DFT results

Crystal & System & Functional & Remark & Thermochemical threshold energy at 0 K [eV] \\
\hline
the gas-phase dissociative electron attachment e⁻ + MoCl(NMe2) → Mo(NMe2) + Cl⁻ & - & r2SCAN-D4//ωB97X-D3(BJ) & not checked against measurements & 1.04 \\
gas-phase dissociative ionization e⁻ + InCl3(PMe3) → InCl3⁺ + PMe3 + 2 e⁻ & - & B2GP-PLYP-D3(BJ)//ωB97X-D3(BJ) & not checked against measurements & 12.62 \\
gas-phase DI channel e⁻ + GaCl(NH$_3$) → 2e⁻ + Ga(NH$_3$)⁺ + Cl & - & PBE0-D3(BJ)//ωB97X-D3(BJ) & not checked against measurements & 9.76 \\
formation of the As(SH)⁺/SH⁻ ion pair in electron collisions with free As(SH)$_2$ molecules & - & PBE0-D3(BJ)//ωB97X-D3(BJ) & not checked against measurements & 8.62 \\
dissociative ionization of gaseous W(CO)$_2$(NO) to W(CO)(NO)⁺ + CO + 2e⁻ by electron impact & - & r2SCAN-D4//ωB97X-D3(BJ) & not checked against measurements; a ground state's spin is unsure & 9.80 \\
gas-phase dissociative ionization e⁻ + NiCp(allyl) → Ni(allyl) + Cp⁺ + 2 e⁻ & - & PBE0-D3(BJ)//ωB97X-D3(BJ) & not checked against measurements & 11.98 \\
gas-phase ion-pair formation e⁻ + Zn(OH)(acac) → Zn(OH)⁺ + acac⁻ + e⁻ & acac: acetylacetonato & ωB97M-V//ωB97X-D3(BJ) & not checked against measurements & 10.02 \\
gas-phase ion-pair formation e⁻ + AlMe(NHMe) → AlMe⁺ + NHMe⁻ + e⁻ & - & B2GP-PLYP-D3(BJ)//ωB97X-D3(BJ) & not checked against measurements & 10.02 \\
gas-phase DI channel e⁻ + ZrF$_4$(CO) → 2e⁻ + ZrF$_3$(CO)⁺ + F & - & B2GP-PLYP-D3(BJ)//ωB97X-D3(BJ) & not checked against measurements & 13.60 \\
reaction NiI(NH$_2$)(g) + e⁻ → NiI⁻(g) + NH$_2$(g) & - & PBE0-D3(BJ)//ωB97X-D3(BJ) & not checked against measurements; a ground state's spin is unsure & 1.46 \\
gas-phase dissociative electron attachment e⁻ + c-Si6H12 → H11Si6 (SMILES [SiH]1[SiH2][SiH2][SiH2][SiH2][SiH2]1) + H⁻ & parent molecule: cyclohexasilane & B2GP-PLYP-D3(BJ)//ωB97X-D3(BJ) & not checked against measurements & 3.00 \\
gas-phase ion-pair formation e⁻ + AlH3(NHMe2) → AlH3⁻ + HNMe2⁺ + e⁻ & - & B2GP-PLYP-D3(BJ)//ωB97X-D3(BJ) & not checked against measurements & 9.26 \\
gas-phase dissociative ionization e⁻ + GaMe2(O2CH) → GaMe2 + O2CH⁺ (rearranged) + 2 e⁻ & - & r2SCAN-D4//ωB97X-D3(BJ) & not checked against measurements & 12.58 \\
gas-phase dissociative ionization e⁻ + SiMe(OSiH3) → Si(OSiH3) + CH3⁺ + 2 e⁻ & - & ωB97M-V//ωB97X-D3(BJ) & not checked against measurements & 12.97 \\
the gas-phase dissociative electron attachment e⁻ + C6H5I → C6H4I⁻ (SMILES Ic1[c]cccc1) + H & parent molecule: iodobenzene & ωB97M-V//ωB97X-D3(BJ) & not checked against measurements & 3.00 \\
gas-phase dissociative electron attachment e⁻ + HfCpMe → HfMe + Cp⁻ & - & CCSD(T)//ωB97X-D3(BJ) & not checked against measurements & 2.53 \\
electron-impact ion-pair formation from gas-phase Ti(OH) giving Ti⁺ + OH⁻ & - & r2SCAN-D4//ωB97X-D3(BJ) & not checked against measurements; a ground state's spin is unsure & 9.64 \\
dissociative attachment process e + SeHCl → Cl⁻ + SeH in the gas phase & - & r2SCAN-D4//ωB97X-D3(BJ) & not checked against measurements & -1.04 \\
the gas-phase dissociative electron attachment e⁻ + IrCp(C2Me2) → Ir(C2Me2)⁻ + Cp & C2Me2: 2-butyne & ωB97M-V//ωB97X-D3(BJ) & not checked against measurements; a ground state's spin is unsure & 4.33 \\
gas-phase dissociative electron attachment e⁻ + HNEt2 → NEt2 + H⁻ & parent molecule: diethylamine & B2GP-PLYP-D3(BJ)//ωB97X-D3(BJ) & not checked against measurements & 3.37 \\
gas-phase dissociative electron attachment e⁻ + YH(OMe)2 → YH(OMe)⁻ + OCH3 & - & r2SCAN-D4//ωB97X-D3(BJ) & not checked against measurements & 3.95 \\
O⁻ + CrOF⁺ ion-pair channel of gas-phase CrO$_2$F under electron impact & - & r2SCAN-D4//ωB97X-D3(BJ) & not checked against measurements & 13.02 \\
gas-phase DI channel e⁻ + CF$_3$O → 2e⁻ + CF$_3$⁺ + O & parent molecule: trifluoromethoxy radical & CCSD(T)//ωB97X-D3(BJ) & not checked against measurements & 13.18 \\
gas-phase ion-pair formation e⁻ + tmeda → CH2NMe2⁺ + CH2NMe2⁻ + e⁻ & parent molecule: tetramethylethylenediamine & r2SCAN-D4//ωB97X-D3(BJ) & not checked against measurements & 8.73 \\